Simulation summary

HSE06 ΔSCF on r2SCAN+rVV10 geometries gives an F atom (bonded to Hf of the surface) of reacted TaF5 (split into F4Ta (on Hf and O) and F (on Hf)) on bare monoclinic HfO2(-111) (coverage 0.76 per nm²) (remark: not checked against measurements; other products may be lower) a F 1s binding energy shift with respect to the mean F bonded to Ta in the free TaF5 molecule (5 atoms) of -4.02 eV.
HSE06 ΔSCF on r2SCAN+rVV10 geometries predicts that an F atom (bonded to C; one of 3 alike) of intact adsorbed CF3COOH on bare monoclinic-phase ZrO2 (-111) substrate (surface coverage 0.75 nm⁻²) (remark: not checked against measurements; at best metastable, as a reacted form is lower; a bond of the surface opens) has a F 1s BE shift (reference: F attached to C in CF3COOH vapor) of -1.84 eV.
RPBE ΔSCF on r2SCAN+rVV10 geometries predicts that an F atom (in F2S; bonded to S; one of 2 alike) of reacted SF4 (split into F2S (on Co) and 2 × F (on Co)) on clean Co(0001) (surface coverage 1.19 nm⁻²) (remark: not checked against measurements; other products may be lower) has a ΔEB(F 1s) + Φ(adsorbate-free surface), relative to the average over 4 F bonded to S in gaseous SF4 of -4.55 eV.
r2SCAN ΔSCF on r2SCAN+rVV10 geometries gives an F atom (in F4S, which has no bond to the surface; bonded to S; one of 2 alike) of reacted SF6 (split into F4S (with no bond to the surface) and 2 × F (on Si)) on Si(100)(2×1) with 0.5 ML NH2 and 0.5 ML H paired on each dimer, with NH2 confined to one side of the row (surface coverage 0.85 nm⁻²) (remark: not checked against measurements; other products may be lower; less sure, as electrons probably drifted into a level that the hole pulls down) a F 1s BE shift (reference: F attached to S in SF6 vapor) of -2.47 eV and a final-state contribution to the F 1s core-level shift relative to F bonded to S in gas-phase SF6 of -2.04 eV.
r2SCAN ΔSCF on r2SCAN+rVV10 geometries predicts that an F atom (in F6W; bonded to W, and to 2 Zn of the surface) of reacted WF6 (split into F5W (on O and Zn) and F (on Zn)) on fluorinated w-ZnO(10-10), 11.9 F nm⁻² (surface coverage 0.75 nm⁻²) (remark: not checked against measurements; the surface is metastable, as it has a lower form; other products may be lower) has a F 1s BE shift (reference: F attached to W in WF6 vapor) of -1.28 eV, a ΔBE_initial(F 1s) vs. F bonded to W in WF6(g) of 0.18 eV and a final-state contribution to the F 1s core-level shift relative to F bonded to W in gas-phase WF6 of -1.46 eV.
HSE06 ΔSCF on r2SCAN+rVV10 geometries gives an F atom (in F5W; bonded to W, and to Ga of the surface; F-W 2.28 Å, F-surface Ga 1.84 Å) of reacted WF6 (split into F5W (on Ga and O) and F (on Ga)) on bare β-Ga2O3(010) (coverage 0.73 per nm²) (remark: not checked against measurements; the surface is metastable, as it has a lower form; other products may be lower) a F 1s BE shift (reference: F attached to W in WF6 vapor) of -2.60 eV.
r2SCAN ΔSCF predicts that the F_C–As_Si complex in 4H-carborundum (P63mc, hexagonal) (4H polytype, charge 0, on the Si site with 4 C at 1.89 to 1.90 Å and the C site with 4 Si at 1.89 Å, atom: F with 2 Si at 1.63 to 1.91 Å, part of the defect) (remark: such values missed their lab check, which had only other elements) has a ΔEB(F 1s) relative to F_C (q = +1) of -1.13 eV, a F 1s BE shift due to initial-state effects, relative to the F-on-C defect at q = +1 of -1.33 eV and a final-state relaxation contribution to the F 1s BE shift (reference: F on the C sublattice at charge +1) of 0.20 eV.
PBEsol ΔSCF on r2SCAN+rVV10 geometries predicts that an F atom (bonded to C; one of 6 alike) of intact adsorbed hexafluoroacetylacetone (enol) on clean Pt(111) (surface coverage 0.94 nm⁻²) (remark: not checked against measurements) has a core-level F 1s binding-energy shift (relative to F bonded to C in gaseous Hhfac, a mean over 6 such atoms, after adding the adsorbate-free surface's work function) of -1.86 eV.
r2SCAN ΔSCF on r2SCAN+rVV10 geometries gives an F atom (in C4F5; bonded to C; F-C 1.31 Å) of reacted hexafluorobutadiene (split into F (on Ru) and C4F5 (on O and Ru)) on Ru(0001)-p(2×2)-O (θ = 1/4, hcp sites) (surface coverage 0.99 nm⁻²) (remark: not checked against measurements; other products may be lower) an EB(F 1s) plus adsorbate-free surface work function, minus EB of F bonded to C in gaseous C4F6 (F–C 1.31 Å) of -2.87 eV, an initial-state part of the F 1s shift (relative to F bonded to C in gaseous C4F6, F-C 1.31 Å, after adding the adsorbate-free surface's work function) of -0.38 eV and a final-state (screening) part of the F 1s shift (relative to F bonded to C in gaseous C4F6, F-C 1.31 Å, after adding the adsorbate-free surface's work function) of -2.49 eV.
PBEsol ΔSCF on r2SCAN+rVV10 geometries predicts that an F atom (in C2F3O2; bonded to C; one of 3 alike) of the adsorbed product of the step OH* + CF3COOH → O2CCF3* + H2O on hydroxylated rutile SnO2(110) with 4.7 terminal and 4.7 bridging OH per nm² (surface coverage 0.78 nm⁻²) (remark: not checked against measurements; the product may have lower forms) has a F 1s BE shift (reference: F attached to C in CF3COOH vapor) of -1.62 eV.
r2SCAN ΔSCF on r2SCAN+rVV10 geometries gives an F atom (bonded to C; F-C 1.30 Å; one of 2 alike) of intact adsorbed hexafluorobutadiene on bare AlN(10-10) surface (surface coverage 1.08 nm⁻²) (remark: not checked against measurements; at best metastable, as a reacted form is lower) a core-level F 1s binding-energy shift relative to F bonded to C in gaseous C4F6, F-C 1.31 Å of -1.22 eV, an initial-state part of the F 1s shift (relative to F bonded to C in gaseous C4F6, F-C 1.31 Å) of -0.20 eV and a final-state (screening) part of the F 1s shift (relative to F bonded to C in gaseous C4F6, F-C 1.31 Å) of -1.02 eV.
PBEsol ΔSCF on r2SCAN+rVV10 geometries predicts that an F atom (bonded to 2 In of the surface) of reacted F2 (split into 2 × F (on In)) on clean bixbyite In2O3(111) surface (surface coverage 0.56 nm⁻²) (remark: not checked against measurements; other products may be lower) has a F 1s core-electron binding energy shift (ΔCEBE) relative to F bound to F in an isolated F2 molecule of -8.03 eV.